DFT results

Crystal & Space group & System & Method & Remark & Result & experimental value \\
\hline
rhombohedral Al1 Ga6 P3 Sb4 & No. 160 & - & HISS & - & calculated lowest direct band-gap energy E_dir 0.242 eV & - \\
wurtzite ZnS & No. 186 & at 4 GPa & DFT-LDA & - & calculated lowest direct band-gap energy E_dir 2.164 eV & ZnS (2H, P63mc) at ambient pressure: band gap 3.91 eV (2 K, gap at Gamma) \\
trigonal Cd1 Na2 S1 Te1 & No. 156 & - & DD-r2SCANH & - & calculated lowest direct band-gap energy E_dir 2.832 eV & - \\
monoclinic ordered Ba0.2Ca0.8Te & No. 12 & -3% biaxial strain in the (001) plane & HSE06 hybrid DFT & - & calculated lowest direct band-gap energy E_dir 2.636 eV & - \\
monoclinic B1 Ba1 La1 S4 & No. 12 & - & SCAN & - & calculated lowest direct band-gap energy E_dir 2.431 eV & - \\
trigonal Pb6 S5 Se1 & No. 164 & - & HSE06 hybrid DFT & - & calculated lowest direct band-gap energy E_dir 0.838 eV & - \\
monoclinic Cd1 K2 S4 Sn1 & No. 5 & +1.6% uniaxial strain along [010] & r2SCAN+D3(BJ)-ATM & - & calculated lowest direct band-gap energy E_dir 2.436 eV & - \\
cubic Bi1 Nb1 Ru1 & No. 216 & - & DFT-LDA & - & calculated lowest direct band-gap energy E_dir 1.460 eV & - \\
Bi2O2Se & I4/mmm & +1% uniaxial strain along [100] & DD-RSH-CAM & - & calculated lowest direct band-gap energy E_dir 1.965 eV & - \\
rhombohedral Ag1 Sc1 Se2 & No. 160 & +3% uniaxial strain along [0001], other dimensions held & r2SCAN meta-GGA & - & calculated lowest direct band-gap energy E_dir 1.619 eV & - \\
B2NAs & P-4m2 & at 5 GPa & r2SCAN meta-GGA & doubtful: the gap is so narrow that the bands may be crossed or inverted & calculated lowest direct band-gap energy E_dir 0.107 eV & - \\
Cd2AsCl & I-42d & - & HISS & - & calculated lowest direct band-gap energy E_dir 1.848 eV; G_Hill 9.63 GPa; E_VRH 26.47 GPa; second-order elastic constant C11 37.81 GPa; second-order elastic constant C12 32.95 GPa; second-order elastic constant C13 31.06 GPa & - \\
rhombohedral Mg2 Se4 Te1 Zn3 & No. 160 & - & HSE06 hybrid DFT & - & calculated lowest direct band-gap energy E_dir 1.550 eV & - \\
hexagonal Ca1 O1 Te1 Zn1 & No. 186 & on the lattice of SrZnOTe & DFT-LDA & - & calculated lowest direct band-gap energy E_dir 1.380 eV & - \\
tetragonal B1 Cu1 Hg2 S4 & No. 82 & +1.5% uniaxial strain along [100], other dimensions held & r2SCAN meta-GGA & - & calculated lowest direct band-gap energy E_dir 0.342 eV & - \\
monoclinic As1 Ga1 Na1 & No. 12 & at 1.5 GPa & HSE12 & - & calculated lowest direct band-gap energy E_dir 1.322 eV & - \\
wolframite-type InVO4 & No. 13 & -0.75% biaxial strain in the (100) plane & HSE06 hybrid DFT & - & calculated lowest direct band-gap energy E_dir 3.089 eV & - \\
rhombohedral Au1 K3 Se2 & No. 167 & - & ωB97X & - & calculated lowest direct band-gap energy E_dir 7.438 eV & - \\
hexagonal As1 Rb1 Zn1 & No. 187 & - & HSE06 hybrid DFT & - & calculated lowest direct band-gap energy E_dir 1.003 eV & - \\
trigonal ordered InP0.25As0.75 & No. 156 & - & HSE06 hybrid DFT & - & calculated lowest direct band-gap energy E_dir 0.597 eV & - \\
tetragonal Cd1 Pb1 Se2 & No. 115 & - & rVV10+SOC & - & calculated lowest direct band-gap energy E_dir 0.703 eV & - \\
tetragonal As1 P2 Rb1 Zn4 & No. 123 & - & PBEsol+SOC & - & calculated lowest direct band-gap energy E_dir 0.150 eV & - \\
chalcopyrite CdGeAs2 & I-42d & at 2 GPa & evGW0@r2SCAN & - & calculated lowest direct band-gap energy E_dir 0.712 eV & CdGeAs2 (I-42d) at ambient pressure: band gap 0.53 eV \\
stannite-type Cu2ZnGeTe4 & - & - & HSE06 hybrid DFT & - & calculated lowest direct band-gap energy E_dir 0.567 eV & - \\